Simulation summary

rhombohedral RbNdSe2 [R-3m]; r²SCAN+rVV10; density 5.00 g/cm³; energy above the lowest-energy combination of other phases -157 meV atom⁻¹